Computed values

formula; space group; theory; result
Sr2LaIr9; R-3m; DFT (r2SCAN); "electrons per atom (filled shells, La 5d) 2.2; band centre from the Fermi level (filled shells, La 5d) -3.03 eV; electrons per atom (filled shells, La 4f) 0.2; band centre from the Fermi level (filled shells, La 4f) -1.90 eV; electrons per atom (filled shells, Ir 5d) 8.0; band centre from the Fermi level (filled shells, Ir 5d) -2.79 eV"
RuAsTe; P21/c; DFT (r2SCAN); "electrons per atom (filled shells, Te 5s) 1.7; band centre from the valence band top (filled shells, Te 5s) -12.22 eV; electrons per atom (filled shells, Te 5p) 3.9; band centre from the valence band top (filled shells, Te 5p) -4.17 eV"
Fe2PtCu; Pmmn; DFT (r2SCAN); "site moments (Fe) 3.05 μB; site moments (Pt) 0.39 μB; site moments (Cu) 0.10 μB"
monoclinic KNa₃RuO₅; C2/m; DFT (r2SCAN); "mean Bader basin volume (K) 18.9 Å³; mean Bader basin volume (Na) 8.6 Å³; mean Bader basin volume (Ru) 11.3 Å³; mean Bader basin volume (O) 17.5 Å³"